Simulation summary

GGA-PBEsol gives Sr substituting for Rb in RbAu4In2 in I4/mcm (1 in 4) a substitution energy E_sub of -1.25 eV.

PET-MAD-S 1.6 (machine-learned potential) gives Bi substituting for Te (6-fold site) in In2Te3 in R-3m (1 out of 21) (remark: doubtful: it includes the strain energy of another functional's geometry) a substitution energy E_sub of 1.06 eV.